a-InGaZnO₄ at a low density of 5.24 g/cm³, O atom (bonded to 1 In, 1 Ga and 1 Zn; 3.17 Å from the defect) at interstitial H (charge -1; as H on metal; nearest metals Ga at 1.5 Å, Ga at 2.8 Å, Zn at 3.0 Å, Ga at 3.1 Å and Zn at 3.7 Å); DFT-r2SCAN (remark: not checked against measurements; a learned potential made the glass; usually not the lowest form at this charge; without the cell's charged background, about 0.2 eV higher per unit of positive charge; with the core hole its sign may differ); initial-state ΔBE(O 1s) vs. the O mean in the defect-free film -0.48 eV; initial-state contribution to the O 1s binding energy shift, referenced to the same atom with no defect present -0.06 eV